Sc4IrCoFe2 (space group R-3m, rhombohedral) / PBEsol+DMFT / maximum long-time d-shell magnetic moment in the paramagnetic phase: 0.569 μB / largest instantaneous d-shell moment m_inst: 1.731 μB / ratio of the quasiparticle effective mass to the band mass: 1.461